Calculated properties

| crystal | symmetry | system | theory | remark | result |
|---|---|---|---|---|---|
| Sr₂SnAgN | P4/mmm | - | HSE03 | - | density of states within about 0.2 eV of the Fermi level 0.522 states/eV per atom |
| Y2CuSn | P4/mmm | - | GAM | doubtful: it relaxed to a cell whose proportions differ from the given one's by over 8% | density of states within about 0.2 eV of the Fermi level 0.806 states/eV per atom; mean Fermi velocity 3.155 10⁵ m/s; Drude plasma energy (mean over directions) 3.408 eV; Drude plasma energy (in the basal plane) 3.533 eV; Drude plasma energy (along c) 3.144 eV; resistivity times mean free path, ρλ (mean over directions) 17.52 10⁻¹⁶ Ω m² |
| CaPdLiZn | R3m | - | WC | - | density of states within about 0.2 eV of the Fermi level 0.459 states/eV per atom; mean Fermi velocity 6.222 10⁵ m/s |
| Mo₃AlGa₂Sb₃ | Fmm2 | biaxially strained by -2.4% in the (100) plane, cell otherwise fixed | HSE06 hybrid DFT | - | density of states within about 0.2 eV of the Fermi level 0.055 states/eV per atom; energy relative to the unstrained cell 27.80 meV/atom; mean in-plane stress, positive in tension -11.74 GPa |
| discandium carbide | P6₃/mmc | - | DFT-LDA | - | density of states within about 0.2 eV of the Fermi level 0.944 states/eV per atom; energy relative to the R-3m structure 44.44 meV/atom |
| CGeSi₄ | P3m1 | - | HSE06 hybrid DFT | - | density of states within about 0.2 eV of the Fermi level 0.035 states/eV per atom |
| Ti₂Sn | I4/mmm | - | HISS | - | density of states within about 0.2 eV of the Fermi level 0.808 states/eV per atom; mean Fermi velocity 2.241 10⁵ m/s |
| Au₃Ag | Pmm2 | 1.5 GPa | vdW-DF-cx | - | density of states within about 0.2 eV of the Fermi level 0.334 states/eV per atom; mean Fermi velocity 10.10 10⁵ m/s |
| Cu3Au-type NbIr₃ | - | (001) in-plane biaxial strain of +0.75% | SCAN | - | density of states within about 0.2 eV of the Fermi level 0.336 states/eV per atom; mean Fermi velocity 6.529 10⁵ m/s; energy relative to the unstrained cell 3.466 meV/atom; mean in-plane stress, positive in tension 4.856 GPa |
| NiAs-type RhBi | P63/mmc | - | BEEF-vdW | - | density of states within about 0.2 eV of the Fermi level 0.684 states/eV per atom; mean Fermi velocity 5.940 10⁵ m/s |
| PtZnIn₂ | P6₃/mmc | - | HSEsol | - | density of states within about 0.2 eV of the Fermi level 0.381 states/eV per atom |
| Cu₃O | P6₃22 | - | vdW-DF-C09 | - | density of states within about 0.2 eV of the Fermi level 0.168 states/eV per atom |
| AuPd₂In | P4/mmm | - | MS0 | - | density of states within about 0.2 eV of the Fermi level 0.171 states/eV per atom; mean Fermi velocity 6.599 10⁵ m/s |
| Ti3Mo2Zn | P4/mmm | - | DFT-LDA | - | density of states within about 0.2 eV of the Fermi level 1.145 states/eV per atom |
| BaNi2P4 | I4/mmm | - | LAK | - | density of states within about 0.2 eV of the Fermi level 0.395 states/eV per atom |
| NiBi₂ | C2/m | - | DFT-LDA | - | density of states within about 0.2 eV of the Fermi level 0.480 states/eV per atom |
| MgScTa | P3m1 | - | revTPSS | - | density of states within about 0.2 eV of the Fermi level 0.597 states/eV per atom; mean Fermi velocity 2.912 10⁵ m/s |
| MnCo₄InGa₂ | Pmmm | - | AM05 | - | density of states within about 0.2 eV of the Fermi level 0.640 states/eV per atom; spin polarisation near the Fermi level 41.72 %; largest spin moment on one atom 2.817 μB |
| ε1-Cu3Ge | Pmmn | +1.5% biaxial strain in the (001) plane | MS0 | - | density of states within about 0.2 eV of the Fermi level 0.258 states/eV per atom |
| Ir2RhAl3 | Cmmm | -2% biaxial strain in the (001) plane | PBEsol+SOC | doubtful: the average over energy may be far from the value at the Fermi level itself, and can even change the other way | density of states within about 0.2 eV of the Fermi level 0.291 states/eV per atom |
| MgTiAu₂Si₂ | P6̄m2 | - | r2SCAN-L | - | density of states within about 0.2 eV of the Fermi level 0.333 states/eV per atom; spin polarisation near the Fermi level 30.06 %; largest spin moment on one atom 0.209 μB |
| Ti3Ni2Ga | P4/mmm | on the lattice of Sc3Ni2Ga | r2SCAN meta-GGA | - | density of states within about 0.2 eV of the Fermi level 0.835 states/eV per atom; spin polarisation near the Fermi level -3.82 %; largest spin moment on one atom 0.952 μB; Drude plasma energy (mean over directions) 3.551 eV; Drude plasma energy (in the basal plane) 4.127 eV; Drude plasma energy (along c) 1.943 eV |
| CaAg₂In | Fm3̄m | - | rSCAN | - | density of states within about 0.2 eV of the Fermi level 0.417 states/eV per atom; mean Fermi velocity 8.372 10⁵ m/s |
| VAl₂ | P6/mmm | - | GGA-PBEsol | - | density of states within about 0.2 eV of the Fermi level 1.014 states/eV per atom; mean Fermi velocity 2.262 10⁵ m/s |